Sc₂ZrN₂(11-20) surface (space group #166), 9.6 Å film by r2SCAN+SOC (remark: doubtful: it includes the strain energy of another functional's geometry) -> E_surf 2.2 J m-2
Ta3WS7Se (space group Cm) by r²SCAN -> DOS within ~0.4 eV of EF 0.486 states/eV per atom
Zr₃Co₈Ni (space group #8) by r²SCAN -> DOS within ~0.4 eV of EF 1.010 states/eV per atom, spin polarisation near the Fermi level -48.24 %, maximum local spin moment 1.762 Bohr magnetons
Pb₆SnSe₂Te₅ (space group #107) by HSE (remark: doubtful: it includes the strain energy of another functional's geometry) -> formation energy per atom -0.5 eV atom⁻¹
Mg3Sc3Pd2Au (space group P-62m), (10-10) surface, 18.7 Å film by LDA -> work function φ 3.6 eV
RbKSc₂As₂O(100) surface (space group #107), 4.3 Å film by r²SCAN -> E_vac − E_CBM 1.3 eV
MgY₃Pd₂CuAl₂(010) surface (space group #38), 12.3 Å film by HSE -> work function φ 2.9 eV
KCeSe₄(100) surface (space group #125), 9.4 Å film by GGA-PBEsol -> spin polarisation near the Fermi level 84.66 %, maximum local spin moment 0.859 Bohr magnetons
PdNiGe (space group P4/nmm), Bi substituting for Pd, 1 in 8 by LDA -> DOS within ~0.4 eV of EF 0.409 states/eV per atom
CoAlSi (space group #216), substitutional Ga impurity at the Co site, 1 in 8 by r²SCAN -> substitution energy E_sub 0.7 eV
TiP₂S₆ (space group #146), 2D form, 1 layer by HSEsol -> E_vac − E_CBM 4.7 eV
galena (PbS) (space group Fm-3m) by mTASK -> calculated widest gap in the density of states around EF 1.616 eV, calculated electronic gap between occupied and empty levels 1.616 eV [measured: band gap 0.4 eV (bulk)]
Ir7Co (space group Fm-3m), Pd substituting for Co, 1 in 4 by r²SCAN -> a-axis length 7.655 Å, mean distance between the dopant and its 12 nearest neighbours 2.741 Å, ΔV/V (per-atom volumes) 0.553 %
ZrCuAl (space group P-6m2), neutral Cu-on-Al antisite, 36-atom cell by r²SCAN -> DOS within ~0.4 eV of EF 0.632 states/eV per atom
Nb₁₀Ga₃Sn₃ (space group #1), neutral H interstitial, 32-atom cell, from the pure elements by PET-MAD-S 1.6 (machine-learned potential) -> E_f -0.3 eV
MnRhTe(110) surface (space group #216), 8.6 Å film by HSE -> calculated electronic band gap 0.0 eV
ordered W₀.₇₅Mo₀.₂₅S₂ (space group #187), neutral antisite S on the Mo sublattice, 48-atom cell, from the pure elements by LDA (remark: doubtful: it includes the strain energy of another functional's geometry) -> E_f 5.7 eV
La₂Pt₃NiAl₄ (space group #115), neutral Pt interstitial, 30-atom cell, from the pure elements by HSE (remark: doubtful: it includes the strain energy of another functional's geometry) -> E_f -1.1 eV
SrMgSn(001) surface (space group #62), 4.4 Å film by TM -> calculated minimum direct energy gap 0.732 eV
ordered Hf₀.₂₅Zr₀.₇₅TiN (space group #6), neutral N-site vacancy (next to 5 Ti and 1 Zr), 24-atom cell by HSE -> DOS within ~0.4 eV of EF 0.403 states/eV per atom
Be₃HgTeS₃ (space group #160) by HSE -> volumetric mass density 4.965 g cm⁻³, ⟨dNN⟩ 2.232 Å, a-axis length 7.547 Å, unit-cell edge length c 9.181 Å, mean bond length at the Te site for 4-fold coordination 2.464 Å, mean bond length at the S site for 4-fold coordination 2.268 Å
MgPbSSe (space group P2/m) by r²SCAN -> electron effective mass m* 0.31 m_0
LaIrRhSb₂ (space group #129) by GGA-PBEsol -> formation energy per atom -0.8 eV atom⁻¹
ScCrW₄ (space group #8) by GGA-PBEsol -> calculated electronic band gap 0.0 eV
W₆Ni₇ (space group #166) by SevenNet-0 (machine-learned potential) -> volume 13 A^3/atom
CaRuBN (space group #129) by LDA -> DOS within ~0.4 eV of EF 0.535 states/eV per atom
ordered LaP₀.₈Sb₀.₂ (space group #12), neutral La-site vacancy (next to 6 P), 30-atom cell by r²SCAN -> average outward displacement of the defect's nearest neighbors 0.220 Å, largest displacement of a host atom 0.257 Å
La8Rh5Co (space group I-4), Ru substituting for Rh (site 1 of 2), 1 in 10 by GGA-PBEsol -> substitution energy E_sub 1.2 eV
YRh₃B₂ (space group #191), substitutional C impurity at the B site, 1 in 12 by r²SCAN -> a-axis length 5.368 Å, unit-cell edge length c 3.137 Å, mean distance between the dopant and its 6 nearest neighbours 2.152 Å, ΔV/V (per-atom volumes) -0.228 %
Sc₄SiTe₃(100) surface (space group #139), 14.2 Å film by r²SCAN -> ⟨dNN⟩ 2.757 Å, film thickness measured between the outermost atomic centers 12.06 Å, shortest interatomic distance 2.585 Å
Y₂IrRh (space group #225), substitutional Ni impurity at the Ir site, 1 in 8 by r²SCAN -> DOS within ~0.4 eV of EF 0.406 states/eV per atom
Mg₂Sc₃Ni₂, film, in (110) orientation,, about 11 Å thick (on the ordered crystal's own axes), with In for the outermost Mg by GGA-PBEsol -> work function φ 4.0 eV